| crystal | system | method | remark | d_min(H_ads-Mo_surf) [Å] | largest change in Si–O bond distance upon adsorption [Å] | largest change in C–O bond distance upon adsorption [Å] | largest change in Si–C bond distance upon adsorption [Å] |
|---|---|---|---|---|---|---|---|
| SiMe3(OEt) adsorbed on Mo(110), with half a layer of O in threefold hollows (2×1) | molecular adsorbate, areal density 0.89 nm⁻² | r²SCAN+rVV10 | at best metastable, as a reacted form is lower in r2SCAN+rVV10 | 2.25 | 0.047 | 0.016 | -0.012 |